## Cl₃Te (space group Cm, monoclinic)
rVV10 results
frequency of the lowest Γ-point optical mode (negative values denote imaginary frequencies): 42.33 cm⁻¹

## MoNbW₄ (space group C2/m, monoclinic), +3% uniaxial strain parallel to [010]
DFT-r2SCAN results
frequency of the lowest Γ-point optical mode (negative values denote imaginary frequencies): 154.8 cm⁻¹

## LiO₄SbZn (space group I4̄, tetragonal)
SevenNet-l3i5+D3(BJ) (machine-learned potential) results
frequency of the lowest Γ-point optical mode (negative values denote imaginary frequencies): 134.3 cm⁻¹

## LaLiMgPd₂ (space group I4̄m2, tetragonal), +0.8% uniaxial strain parallel to [100]
DFT-HSE06 results
frequency of the lowest Γ-point optical mode (negative values denote imaginary frequencies): 79.81 cm⁻¹

## NbSe₄Y (space group C2/c, monoclinic), (010)-plane biaxial strain: +1%
PET-MAD-S 1.6 (machine-learned potential) results
frequency of the lowest Γ-point optical mode (negative values denote imaginary frequencies): 62.81 cm⁻¹

## SbTaTi₂ (space group P4/mmm, tetragonal)
MACE-MPA-0 (machine-learned potential) results
frequency of the lowest Γ-point optical mode (negative values denote imaginary frequencies): 93.36 cm⁻¹

## CrRh₃ (space group Pm3̄m, cubic)
DFT-r2SCAN results
frequency of the lowest Γ-point optical mode (negative values denote imaginary frequencies): 172.2 cm⁻¹

## ordered Ta₀.₅Nb₂.₅Ru (space group I4/mmm, tetragonal)
DFT-HSE06 results
frequency of the lowest Γ-point optical mode (negative values denote imaginary frequencies): 128.7 cm⁻¹